Calculated properties

r2SCAN+rVV10 predicts that HfPdPb [P4mm] has an E$_{form}$ of -0.39 eV atom⁻¹. r2SCAN meta-GGA predicts that Ra$_5$Sc$_4$O$_{11}$ [I4/mmm, No. 139] has an E$_{form}$ of -3.24 eV atom⁻¹.